DFT results

formula, symmetry, functional, remark, total magnetic moment per atom [Bohr magnetons per atom]
BiCo3O8, P4_1, r2SCAN+U, -, 0.00
pyrite-type Se2Zn, -, r2SCAN, -, 0.00
rocksalt SeSr, -, r2SCAN, -, 0.00
Na2P, C2/m, r2SCAN, -, 0.00
tetragonal Bi4O12Ti3, -, r2SCAN, -, 0.00
ordered ZnSe0.8S0.2, I-4, r2SCAN+rVV10, -, 0.00
Ba3Gd2O7, I4/mmm, r2SCAN, the magnetic order is undecided, 1.00
MgNi4O5(O2)2, P2/c, r2SCAN+U, -, 0.57
HfN2Sc2, R-3m, r2SCAN, -, 0.00
Au8Cd, I4/mmm, r2SCAN, -, 0.00
Cu3La2Ni, Pmm2, r2SCAN, -, 0.00
O4TiV, P2/c, r2SCAN+U, -, 0.17
CaLiO9P3, P-1, r2SCAN+rVV10, -, 0.00
beta-ZnP2, P21/c, r2SCAN, -, 0.00
F4K2Pb, P2_1/c, r2SCAN, -, 0.00
BaAg2GeS4, I-42m, HSE06+D3, -, 0.00
Y4Rh7As6, Im-3m, r2SCAN, -, 0.00
Ca3Mo2O7, Cmc21, HSE06, -, 0.00
Al3Li4Pd, P-4m2, r2SCAN, -, 0.00
PrFe4B4, P42/n, r2SCAN, 4f moments left out, 0.00
In5O14Sc3Ta, P321, r2SCAN, -, 0.00
CrTe4V2, Cm, r2SCAN+rVV10, -, 1.15
Ni2ScSi3, I4/mmm, r2SCAN, the magnetic order is undecided, 0.06
FO7Ta3, Cmmm, r2SCAN, -, 0.00
P2Se6Sn, R3, r2SCAN+rVV10, -, 0.00
Sc3Tl4, R-3, r2SCAN, -, 0.00
AsLa4Te7, P-4m2, r2SCAN+rVV10, -, 0.00
B2S6Sr3, C2/c, HSE06, -, 0.00
O6Sr3V, Cm, HSE06, -, 0.00
CrFeO6Te, P4_2nm, r2SCAN+U, -, 0.22
C2Tb2Te, C2/c, r2SCAN, 4f moments left out, 0.00
Na4O8Pt3, R-3m, r2SCAN, -, 0.00